Simulation summary

GGA-PBEsol gives Ge substituting for As (site 1 of 2) in ordered GaP0.5As0.5 in #160 (on 1 of 8 sublattice sites) a lattice parameter a of 3.914 Å, a lattice parameter c of 38.67 Å, a doped-site bond distance d_avg, averaged over the 4 nearest neighbours of 2.411 Å and a relative change in volume per atom of 0.067 %.
HSE gives a 2D sheet of In3GaTe2Se2 in #8 (thickness of 2 layers) (remark: doubtful) an IP of 5.67 eV.
PBE+D3(BJ) gives a 2D sheet of WSTe in #160 (1L) (remark: doubtful) a conduction band minimum below the vacuum level of 4.43 eV.
PBE+D3(BJ) gives a sheet of FeNbSe4 in Cm (2 layers) (remark: doubtful) a density of states at the Fermi energy of 0.294 states/eV per atom.
GGA-PBEsol gives neutral Se on the Te site in a sheet of InGaSeTe (supercell size: 36 atoms) (remark: doubtful) an IP of 5.04 eV.
PET-OMat-S (machine-learned potential) gives the (100) surface plane of stishovite (SiO2) in #136 (film thickness 4.2 Å) an E_surf of 0.95 J/m². In experiments on SiO2 (phase not stated), the mean surface energy is 0.3 J/m².
PET-MAD-S 1.6+D3(BJ) (machine-learned potential) gives Al2AsP in P-4m2 a Debye temperature (elastic) of 446.5 K.
PBEsol+D3(BJ) predicts that a neutral Ga-on-Sb antisite in zinc-blende GaSb in F-43m (32-atom cell, Sb-rich) (remark: doubtful: it includes the strain energy of another functional's geometry) has a ΔE_f of 1.10 eV.